[r²SCAN] H2_i molecule in a-In-Ga-Zn-O at an In:Ga:Zn atomic ratio of 2:2:1 (remark: a learned potential made the glass; not checked against measurements): standard deviation of the lowest single-hop H2 migration barrier over void-adjacent sites in charge state 0 = 0.15 eV